Compound, System, Method, Remark, Share of the named motion in the band [%]
hydroxylated (-111) face of monoclinic-phase HfO2 with singly coordinated OH at 2.3 nm⁻² and bridging OH at 2.3 nm⁻², "band of the antisymmetric Hf-O stretch of O bonded to C and two Hf (mixed with the skeletal bend at Hf bonded to seven O; one mode per cell) at the reacting site after the step O-H* + Hf(OMe)4 → O-Hf(OMe)3* + MeOH, 1.3 nm² surface cell", r2SCAN+rVV10, "the product may have lower forms; less sure, as it couples to atoms that were held", 40
Ge(110) surface with all other sites capped by H, "band of the bend of SiH bonded to Ge (one mode per cell) at the reacting site after the step SiH3* → SiH* + H2(g) (at two bonded surface atoms (Ge-SiH3 and Ge-H)), 1.4 nm² surface cell", r2SCAN+rVV10, the product may have lower forms, 69